crystal; space group; case; theory; result
Al4PAs3; R3m; (0001) biaxial strain, ε = -1%; DFT (PBEsol); "energy relative to the unstrained cell 2.406 meV/atom; mean in-plane stress, positive in tension -1.702 GPa"
alpha-TeO2; -; (110) biaxial strain, ε = -2%; SevenNet-l3i5 (machine-learned potential); "energy relative to the unstrained cell 4.327 meV/atom; mean in-plane stress, positive in tension -2.391 GPa"
In5N2P2As; R3m; (0001) biaxial strain, ε = +2.4%; PET-MAD-S 1.6 (machine-learned potential); "energy relative to the unstrained cell 10.89 meV/atom; mean in-plane stress, positive in tension 3.271 GPa"
ZnSnSb2; I-42d; -3% uniaxial strain along [110]; DFT (r2SCAN); "energy relative to the unstrained cell 6.942 meV/atom; uniaxial stress, positive in tension -2.365 GPa"